First-principles data

HSE06 hybrid DFT gives Cd4S5Sn (space group No. 139) a density of states within about 0.2 eV of the Fermi level of 0.065 states/eV per atom.
BEEF-vdW predicts that the Ga2RuSc4Zn(10-10) surface (space group No. 166) (6.7 Å film) has a density of states within about 0.2 eV of the Fermi level of 0.727 states/eV per atom.
HSE06 hybrid DFT gives the (110) surface of YbIr (space group Pm-3m) (11.6 Å film) (remark: doubtful) a density of states within about 0.2 eV of the Fermi level of 1.179 states/eV per atom.
DFT (PBEsol) gives InLa2Ni2 (space group No. 127) a density of states within about 0.2 eV of the Fermi level of 0.659 states/eV per atom.
DFT (PBEsol) predicts that the (110) surface of CsCl-type CaPd (space group Pm-3m) (9.8 Å film) has a density of states within about 0.2 eV of the Fermi level of 0.436 states/eV per atom.
DFT (PBEsol) gives the Co3Ga4Mn(110) surface (space group No. 123) (7.9 Å film) a density of states within about 0.2 eV of the Fermi level of 0.801 states/eV per atom, a spin polarisation near the Fermi level of -5.79 % and a largest spin moment on one atom of 3.109 μB.
optPBE-vdW predicts that the GeLaRh(001) surface (space group No. 12) (20.7 Å film) has a density of states within about 0.2 eV of the Fermi level of 0.528 states/eV per atom.
DFT-LDA gives MgMnCu2S4 (space group I-42m) a density of states within about 0.2 eV of the Fermi level of 0.377 states/eV per atom, a spin polarisation near the Fermi level of 96.54 % and a largest spin moment on one atom of 3.386 μB.
DFT (PBEsol) predicts that AuHfZn4 (space group No. 191) has a density of states within about 0.2 eV of the Fermi level of 0.356 states/eV per atom, a shear modulus (Hill average) of 49.55 GPa, a Young's modulus (Hill average) of 131.3 GPa, an elastic constant C11 of 216.9 GPa, an elastic constant C12 of 80.85 GPa and an elastic constant C13 of 81.15 GPa.
v2-sregTM gives CaLa2Te3 (space group No. 164) a density of states within about 0.2 eV of the Fermi level of 0.460 states/eV per atom.
DFT-LDA predicts that Pd3Sc2Sn2 (space group No. 160) has a density of states within about 0.2 eV of the Fermi level of 0.678 states/eV per atom.
HSE06 hybrid DFT predicts that the MgSnZr2(100) surface (space group No. 139) (6.5 Å film) has a density of states within about 0.2 eV of the Fermi level of 0.546 states/eV per atom.